Computed values

MoCo3Al2 in P4/mmm / EAM (force field) (remark: doubtful: it relaxed to a cell whose proportions differ from the given one's by over 8%) / frequency of the highest optical mode at Γ in the computed cell: 309.3 cm-1